| Crystal | Symmetry | Functional | min. optical phonon freq. at Γ (imag. as negative) [cm-1] |
|---|---|---|---|
| triclinic BrC₂NO | #2 | HSE06+D3 | 32.25 |